Computed values

* NaAg2AsO4 (I-42m), (100) surface, 7.4 Å thin film: DFT (PBEsol) calculated E_g^dir 0.773 eV